Calculated properties

Ta2SnBa3O9 [P-3m1, No. 164] was studied in HSE06 hybrid DFT, where its computed band gap equals 2.6 eV.
Within r2SCAN+U, dilithium cuprate [C2/m, No. 12] is found to have a computed band gap of 1.7 eV.
Li2ScPuSe4 [P2/m] was studied in HSE06 hybrid DFT, where its computed band gap equals 1.4 eV.
Rh8Ca4P7 [P2_1/m, No. 11] was studied in r2SCAN meta-GGA, where its computed band gap equals 0.0 eV.
TmCaCsBr6 [P312, No. 149] was studied in HSE06 hybrid DFT (remark: 4f levels left out), where its computed band gap equals 6.1 eV.
antiperovskite InHo3N was studied in r2SCAN meta-GGA (remark: 4f levels left out), where its computed band gap equals 0.0 eV.
Within HSE06 hybrid DFT, BaAgAuS2 [Cmme] is found to have a computed band gap of 1.6 eV.
Within r2SCAN+rVV10, C6H10O3 [P-1, No. 2] is found to have a computed band gap of 2.8 eV.
Ba3InGaSi2 [Imm2] was studied in HSE06 hybrid DFT, where its computed band gap equals 0.0 eV.
K3BS3O12 [Ibca, No. 73] was studied in r2SCAN meta-GGA, where its computed band gap equals 6.2 eV.
half-Heusler PdMnSb was studied in r2SCAN meta-GGA, where its computed band gap equals 0.0 eV.
Within HSE06 hybrid DFT, Pt4ZrHf2Sb4 [I-42m, No. 121] is found to have a computed band gap of 1.5 eV.
Bi5Ca8S [I-4, No. 82] was studied in r2SCAN+rVV10, where its computed band gap equals 0.0 eV.
Fr2NbBr5Cl [I4mm] was studied in HSE06 hybrid DFT, where its computed band gap equals 1.5 eV.
calcium dioxide [Immm, No. 71] was studied in HSE06 hybrid DFT, where its computed band gap equals 4.1 eV.
Within GW (G₀W₀@r2SCAN), In2Te2S [Imm2] is found to have a computed band gap of 2.0 eV.